According to r2SCAN ΔSCF, an In atom (neighbours O at 2.14, 2.17, 2.17, 2.22 and 2.38 Å; H at 1.89 Å; nearest metal Ga at 3.13 Å; 1.89 Å from the defect) at interstitial H (charge -1; as H on metal; nearest metals In at 1.9 Å, In at 2.3 Å, Ga at 3.0 Å, Ga at 3.1 Å and In at 3.2 Å) in amorphous ternary oxide containing indium and gallium in a mole ratio of 2 to 1 (remark: not checked against measurements; a learned potential made the glass; usually not the lowest form at this charge; without the cell's charged background, about 0.2 eV higher per unit of positive charge) has a core-level In 3d binding-energy shift (relative to its element's mean in the defect-free film) of -0.48 eV.
According to LAK ΔSCF on r2SCAN geometries, the metal atom (of those within 4 Å) whose 1s level changes most at an O vacancy (charge +2) in amorphous In-Ga oxide (In:Ga = 1:2) (remark: not checked against measurements; a learned potential made the glass; without the cell's charged background, about 0.2 eV higher per unit of positive charge; some sites include a lasting rearrangement of the glass) has a core-level In 3d binding-energy shift (relative to its element's mean in the defect-free film, lowest of 16 sites where that is In) of -0.20 eV and a core-level In 3d binding-energy shift (relative to its element's mean in the defect-free film, highest of 16 sites where that is In) of 0.65 eV.